{"formula": "zinc-blende boron phosphide", "sg": "F-43m", "case": "Ge dopant on a B site, q = +1, without phonon-carrier scattering", "xc": "PBEsol (partly with r2SCAN force constants) + T-matrix and Boltzmann transport", "remark": "the same calculation in r2SCAN missed its lab check on dopants that give free carriers; from a small supercell, whose images affect the defect strongly", "defect concentration giving Δκ_L/κ_L,0 = −10% at 300 K [cm⁻³]": 1.4e+18, "defect concentration giving Δκ_L/κ_L,0 = −50% at 300 K [cm⁻³]": 3.5e+19}
{"formula": "InP (indium phosphide)", "case": "B in an interstitial position, q = +1, without phonon-carrier scattering", "xc": "r2SCAN + T-matrix and Boltzmann transport", "remark": "this method missed its lab check on dopants that give free carriers; the defect's scattering is probably a little low", "defect concentration giving Δκ_L/κ_L,0 = −10% at 300 K [cm⁻³]": 7.6e+17, "defect concentration giving Δκ_L/κ_L,0 = −50% at 300 K [cm⁻³]": 2e+19}
{"formula": "AlSb", "sg": "F-43m", "case": "Mg on Al's site, charge -1, no free-carrier scattering", "xc": "PBEsol (partly with r2SCAN force constants) + T-matrix and Boltzmann transport", "remark": "the same calculation in r2SCAN missed its lab check on dopants that give free carriers; the defect's scattering is probably a little low", "defect concentration giving Δκ_L/κ_L,0 = −10% at 300 K [cm⁻³]": 1.4e+19, "defect concentration giving Δκ_L/κ_L,0 = −50% at 300 K [cm⁻³]": 2.3e+20}
{"formula": "monoclinic gallium oxide", "case": "Fe in an interstitial position, defects with charge +1 and 3 unpaired electrons, no phonon scattering by free carriers, mean over crystal directions", "xc": "r2SCAN + T-matrix and Boltzmann transport", "remark": "this method missed its lab check on dopants that give free carriers; the defect's scattering is probably a little low; leaves out scattering by the defect's spin or reorientation; rough, as an atom is too loosely held to be harmonic", "defect concentration giving Δκ_L/κ_L,0 = −10% at 300 K [cm⁻³]": 2.6e+19, "defect concentration giving Δκ_L/κ_L,0 = −50% at 300 K [cm⁻³]": 4.3e+20}
{"formula": "BN", "sg": "F-43m", "case": "Hf on B's site, charge +1, no free-carrier scattering", "xc": "r2SCAN + T-matrix and Boltzmann transport", "remark": "this method missed its lab check on dopants that give free carriers; the defect's scattering is probably a little low", "defect concentration giving Δκ_L/κ_L,0 = −10% at 300 K [cm⁻³]": 2.5e+18, "defect concentration giving Δκ_L/κ_L,0 = −50% at 300 K [cm⁻³]": 3.7e+19}
{"formula": "wurtzite beryllium oxide", "case": "V_O, direction-averaged value for charge-neutral defects", "xc": "HSE06 (partly with r2SCAN force constants) + T-matrix and Boltzmann transport", "remark": "the same calculation in r2SCAN missed its lab check; a lower structure may have been missed; this charge state may not be the stable one", "defect concentration giving Δκ_L/κ_L,0 = −10% at 300 K [cm⁻³]": 1.6e+19, "defect concentration giving Δκ_L/κ_L,0 = −50% at 300 K [cm⁻³]": 2.2e+20}
{"formula": "cubic boron arsenide", "case": "Mg dopant on a B site, q = -1, without phonon-carrier scattering", "xc": "HSE06 (partly with r2SCAN force constants) + T-matrix and Boltzmann transport", "remark": "the same calculation in r2SCAN missed its lab check on dopants that give free carriers", "defect concentration giving Δκ_L/κ_L,0 = −10% at 300 K [cm⁻³]": 3.4e+17, "defect concentration giving Δκ_L/κ_L,0 = −50% at 300 K [cm⁻³]": 3.7e+18}
{"formula": "cassiterite (tin dioxide)", "case": "Mg dopant on a Sn site, direction-averaged, defect charge -2, carrier-phonon scattering not included", "xc": "PBEsol (partly with r2SCAN force constants) + T-matrix and Boltzmann transport", "remark": "the same calculation in r2SCAN missed its lab check on dopants that give free carriers; the defect's scattering is probably a little low", "defect concentration giving Δκ_L/κ_L,0 = −10% at 300 K [cm⁻³]": 4e+19, "defect concentration giving Δκ_L/κ_L,0 = −50% at 300 K [cm⁻³]": 6.2e+20}
{"formula": "AlN (aluminum nitride)", "case": "Zn in an interstitial position, direction-averaged, defect charge +2, carrier-phonon scattering not included", "xc": "HSE06 (partly with r2SCAN force constants) + T-matrix and Boltzmann transport", "remark": "the same calculation in r2SCAN missed its lab check on dopants that give free carriers; the defect's scattering is probably a little low", "defect concentration giving Δκ_L/κ_L,0 = −10% at 300 K [cm⁻³]": 2.9e+18, "defect concentration giving Δκ_L/κ_L,0 = −50% at 300 K [cm⁻³]": 4.4e+19}
{"formula": "zinc-blende GaP", "sg": "F-43m", "case": "As on Ga's site, charge +2, no free-carrier scattering", "xc": "PBEsol (partly with r2SCAN force constants) + T-matrix and Boltzmann transport", "remark": "the same calculation in r2SCAN missed its lab check on dopants that give free carriers; the defect's scattering is probably a little low", "defect concentration giving Δκ_L/κ_L,0 = −10% at 300 K [cm⁻³]": 3e+19, "defect concentration giving Δκ_L/κ_L,0 = −50% at 300 K [cm⁻³]": 5e+20}
{"formula": "3C-silicon carbide", "case": "Zr dopant on a Si site, charge-neutral", "xc": "r2SCAN + T-matrix and Boltzmann transport", "remark": "this method missed its lab check; may not be converged in the phonon mesh", "defect concentration giving Δκ_L/κ_L,0 = −10% at 300 K [cm⁻³]": 1.9e+18, "defect concentration giving Δκ_L/κ_L,0 = −50% at 300 K [cm⁻³]": 5.7e+19}
{"formula": "ZnInGaO4", "sg": "R3m", "case": "Mg on Zn's site, ordered model, neutral, averaged over directions", "xc": "PBEsol (partly with r2SCAN force constants) + T-matrix and Boltzmann transport", "remark": "the same calculation in r2SCAN missed its lab check; the real, disordered material conducts heat much less well", "defect concentration giving Δκ_L/κ_L,0 = −10% at 300 K [cm⁻³]": 2.2e+20}
{"formula": "bixbyite indium oxide", "sg": "Ia-3", "case": "N dopant on an O site, defect charge +3, 2S = 2, N in a relaxed off-centre position, phonon-carrier scattering not included", "xc": "r2SCAN + T-matrix and Boltzmann transport", "remark": "this method missed its lab check on dopants that give free carriers; the defect's scattering is probably a little low; leaves out scattering by the defect's spin or reorientation; rough, as an atom is too loosely held to be harmonic", "defect concentration giving Δκ_L/κ_L,0 = −10% at 300 K [cm⁻³]": 1.2e+19, "defect concentration giving Δκ_L/κ_L,0 = −50% at 300 K [cm⁻³]": 2.1e+20}
{"formula": "cubic diamond (carbon)", "case": "substitutional Y impurity, charge state q = 0, spin S = 1/2", "xc": "PBEsol (partly with r2SCAN force constants) + T-matrix and Boltzmann transport", "remark": "the same calculation in r2SCAN missed its lab check; leaves out scattering by the defect's spin or reorientation; from a small supercell, whose images affect the defect strongly; rough, as an atom is too loosely held to be harmonic; rough, as its distortion may be an artifact of one k-point", "defect concentration giving Δκ_L/κ_L,0 = −10% at 300 K [cm⁻³]": 9.6e+17, "defect concentration giving Δκ_L/κ_L,0 = −50% at 300 K [cm⁻³]": 1.2e+19}
{"formula": "GaAs (gallium arsenide)", "case": "Cu in an interstitial position, q = +1, without phonon-carrier scattering", "xc": "PBEsol (partly with r2SCAN force constants) + T-matrix and Boltzmann transport", "remark": "the same calculation in r2SCAN missed its lab check on dopants that give free carriers; the defect's scattering is probably a little low; rough, as an atom is too loosely held to be harmonic; rough, as it relaxed to another structure than r2SCAN's; that move may be an artifact of one k-point", "defect concentration giving Δκ_L/κ_L,0 = −10% at 300 K [cm⁻³]": 4.3e+18, "defect concentration giving Δκ_L/κ_L,0 = −50% at 300 K [cm⁻³]": 1.1e+20}
{"formula": "beta-silicon nitride", "sg": "P63/m", "case": "C dopant on a Si site, q = -2, C displaced from the lattice site, without electron-phonon scattering, isotropic average", "xc": "PBEsol (partly with r2SCAN force constants) + T-matrix and Boltzmann transport", "remark": "the same calculation in r2SCAN missed its lab check on dopants that give free carriers; the defect's scattering is probably a little low; this method makes the pure crystal's conductivity far too high; a defect's relative effect may be much too large", "defect concentration giving Δκ_L/κ_L,0 = −10% at 300 K [cm⁻³]": 9.5e+18, "defect concentration giving Δκ_L/κ_L,0 = −50% at 300 K [cm⁻³]": 1.4e+20}
{"formula": "zinc-blende AlP", "sg": "F-43m", "case": "Ge on P's site, charge -1, no free-carrier scattering", "xc": "r2SCAN + T-matrix and Boltzmann transport", "remark": "this method missed its lab check on dopants that give free carriers; the defect's scattering is probably a little low", "defect concentration giving Δκ_L/κ_L,0 = −10% at 300 K [cm⁻³]": 8.4e+18, "defect concentration giving Δκ_L/κ_L,0 = −50% at 300 K [cm⁻³]": 1.3e+20}
{"formula": "ZnTe (zinc telluride)", "case": "Cd dopant on a Zn site, charge-neutral", "xc": "HSE06 (partly with r2SCAN force constants) + T-matrix and Boltzmann transport", "remark": "the same calculation in r2SCAN missed its lab check; a lower structure may have been missed; this charge state may not be the stable one", "defect concentration giving Δκ_L/κ_L,0 = −10% at 300 K [cm⁻³]": 4.7e+19, "defect concentration giving Δκ_L/κ_L,0 = −50% at 300 K [cm⁻³]": 8e+20}
{"formula": "ZnO (zinc oxide)", "case": "vanadium dopant on a Zn site, direction-averaged, defect charge +3, carrier-phonon scattering not included", "xc": "r2SCAN + T-matrix and Boltzmann transport", "remark": "this method missed its lab check on dopants that give free carriers; the defect's scattering is probably a little low", "defect concentration giving Δκ_L/κ_L,0 = −10% at 300 K [cm⁻³]": 8.1e+18, "defect concentration giving Δκ_L/κ_L,0 = −50% at 300 K [cm⁻³]": 1.3e+20}
{"formula": "rutile GeO2", "sg": "P42/mnm", "case": "S on O's site, neutral, averaged over directions", "xc": "HSE06 (partly with r2SCAN force constants) + T-matrix and Boltzmann transport", "remark": "the same calculation in r2SCAN missed its lab check", "defect concentration giving Δκ_L/κ_L,0 = −10% at 300 K [cm⁻³]": 3.7e+19, "defect concentration giving Δκ_L/κ_L,0 = −50% at 300 K [cm⁻³]": 5.9e+20}
{"formula": "monoclinic hafnium oxide", "case": "F dopant on an O site, O_3c site, defect charge -1, scattering by carriers omitted, directional average", "xc": "PBEsol (partly with r2SCAN force constants) + T-matrix and Boltzmann transport", "remark": "the same calculation in r2SCAN missed its lab check on dopants that give free carriers; the defect's scattering is probably a little low; the change in the bonds probably reaches beyond the atoms calculated; the host's anharmonic force constants fit less well than usual; sensitive to a small gap between the defect's levels", "defect concentration giving Δκ_L/κ_L,0 = −10% at 300 K [cm⁻³]": 5.8e+19, "defect concentration giving Δκ_L/κ_L,0 = −50% at 300 K [cm⁻³]": 8.8e+20}
{"formula": "GaN (gallium nitride)", "case": "Pb dopant on a Ga site, direction-averaged, defect charge +1, carrier-phonon scattering not included", "xc": "r2SCAN + T-matrix and Boltzmann transport", "remark": "this method missed its lab check on dopants that give free carriers; the defect's scattering is probably a little low", "defect concentration giving Δκ_L/κ_L,0 = −10% at 300 K [cm⁻³]": 3.1e+18, "defect concentration giving Δκ_L/κ_L,0 = −50% at 300 K [cm⁻³]": 6e+19}
{"formula": "α-alumina", "case": "Er dopant on an Al site, direction-averaged value for charge-neutral defects", "xc": "PBEsol (partly with r2SCAN force constants) + T-matrix and Boltzmann transport", "remark": "the same calculation in r2SCAN missed its lab check; may not be converged in the phonon mesh", "defect concentration giving Δκ_L/κ_L,0 = −10% at 300 K [cm⁻³]": 1.4e+19, "defect concentration giving Δκ_L/κ_L,0 = −50% at 300 K [cm⁻³]": 2.7e+20}
{"formula": "AlAs (aluminum arsenide)", "case": "P dopant on an As site, charge-neutral", "xc": "PBEsol (partly with r2SCAN force constants) + T-matrix and Boltzmann transport", "remark": "the same calculation in r2SCAN missed its lab check", "defect concentration giving Δκ_L/κ_L,0 = −10% at 300 K [cm⁻³]": 2.2e+19, "defect concentration giving Δκ_L/κ_L,0 = −50% at 300 K [cm⁻³]": 3.7e+20}
{"formula": "MgO", "sg": "Fm-3m", "case": "Sb on Mg's site, charge +1, no free-carrier scattering", "xc": "PBEsol (partly with r2SCAN force constants) + T-matrix and Boltzmann transport", "remark": "the same calculation in r2SCAN missed its lab check on dopants that give free carriers; the defect's scattering is probably a little low", "defect concentration giving Δκ_L/κ_L,0 = −10% at 300 K [cm⁻³]": 1.6e+19, "defect concentration giving Δκ_L/κ_L,0 = −50% at 300 K [cm⁻³]": 2.4e+20}